Calculated properties

Zr2Be3Si (P-6m2) by DFT (PBEsol) → resistivity of a square wire of width 8 nm at 300 K 24.8 micro-ohm cm
LiBi₂O₅ (lithium bismuth oxide) (C2/c, no. 15) by r2SCAN meta-GGA → ratio of the second-largest to the largest principal plasma energy 0.78, imaginary part of the interband dielectric function averaged over 800–2500 nm 4.7, ⟨σ_abs⟩/V over the 700–1350 nm band for a small sphere in H₂O 16.9 μm² per μm³, ⟨σ_abs⟩/V over the 400–700 nm band for a small sphere in H₂O 5.5 μm² per μm³